According to r²SCAN, tetragonal TlBa2Ca2Cu3O9 (space group P4/mmm) has a cell volume per atom of 13.5 Å^3/atom.

At the r2SCAN+U level, rhombohedral Ca2LaFe3O8 (space group R-3m) shows a net spin moment of 0.00 Bohr magnetons per atom.

At the r²SCAN level, monoclinic CsLiF2 (space group C2/c) shows a computed band-gap energy of 7.40 eV.

At the HSE level, cubic LiCaSb (space group F-43m) shows a computed smallest direct gap of 2.68 eV.

According to r²SCAN, Li4Pt5O12 (space group P-1) has a cell volume per atom of 11.2 Å^3/atom.

At the GGA-PBE level, monoclinic LaGdFeGe2 (space group C2/m) shows a cell volume per atom of 22.2 Å^3/atom.

At the r²SCAN level, Sr2CrRuO6 (space group P-3m1) shows a net spin moment of 0.00 Bohr magnetons per atom.

According to r²SCAN, tetragonal Cs2AgMnF6 (space group P42/mnm) has a formation energy per atom of -2.67 eV atom⁻¹.

At the r²SCAN level, CeNi4Ga (space group Cmmm) shows a formation energy per atom of -0.44 eV atom⁻¹.

At the r²SCAN level, ReNiB (space group Pnma) (no spin) shows a formation energy per atom of -0.25 eV atom⁻¹.

According to r2SCAN+U, FeAsO4 (space group Cmmm) has a calculated density of 5.46 g cm⁻³. As measured, FeAsO4 (monoclinic, P21/c) has a density of 4.32 g/cm³ (single crystal, specific gravity).

At the GGA-PBE level, α-LaB3O6 shows a net spin moment of 0.00 Bohr magnetons per atom.